Computed values

Crystal	Symmetry	Case	Functional	Result
GaAl5As6	Pmm2	at 1 GPa	PBEsol	lattice constant a 4.001 Å; lattice constant b 12.00 Å; lattice constant c 5.642 Å; density 4.008 g/cm³; mean distance to the nearest neighbour 2.447 Å; shortest distance from Al to its first shell of neighbours 2.447 Å
MgIrAgIn	P-42m	-	r2SCAN	lattice constant a 6.242 Å; lattice constant c 7.007 Å; density 10.69 g/cm³; mean distance to the nearest neighbour 2.785 Å